r2SCAN predicts that the (Ca_Ga–F_i) defect complex in wurtzite gallium mononitride (charge -1, C1 symmetry) has a length of the shortest F–Ga bond at the defect center of 2.013 Å and a net μ_spin of 1 μB.